Formula & Symmetry & Functional & Result \\
\hline
ordered Hf$_{0.5}$Ti$_{0.5}$Nb & F$\bar{4}$3m & r2SCAN & Hf–Nb nearest-neighbor distance 2.91 Å; Hf–Ti nearest-neighbor distance 2.91 Å; Ti–Nb nearest-neighbor distance 2.91 Å \\
Ru2InSn & P4/mmm & r2SCAN & ħω_p 5.68 eV; root mean square (RMS) electron velocity on the Fermi surface 8.25 ×10⁵ m/s; product of resistivity and mean free path 12.7 ×10⁻¹⁶ Ω m²; minimum plasma frequency 5.41 eV; largest principal value of ω$_{p}$ 5.81 eV; best-axis ρλ 12.2 ×10⁻¹⁶ Ω m² \\
CrAsO$_{4}$ (chromium arsenate) & I4$_{1}$md & r2SCAN+U & conduction-band density-of-states effective mass 0.47 mₑ; N$_{C}$ (300 K) 8.2e+18 per cm³; ΔE to next CB (same spin) 1.33 eV; m$_{h}$ 4.8 mₑ; m$_{dh}$* 4.4 mₑ; valence band effective density of states N$_{v}$ at 300 K 2.3e+20 per cm³ \\
AsSCl & P21/c & r2SCAN+rVV10 & As–Cl nearest-neighbor distance 2.27 Å; As–S nearest-neighbor distance 2.27 Å \\